C40 CrSi2 [P6222]
functional: PBE
lattice constant a: 4.405 Å
lattice constant c: 6.361 Å
experiment: a = 4.42, c = 6.35 Å (C40)

W₄S₄Se₃Te [No. 6], Cr at the W position (site 2 of 4), x_Cr = 12.5%
functional: r2SCAN+rVV10
lattice constant a: 5.608 Å
length of lattice vector b: 3.257 Å
lattice constant c: 13.11 Å
average nearest-neighbor distance at the 6-coordinate dopant site: 2.403 Å
relative change in volume per atom: -0.924 %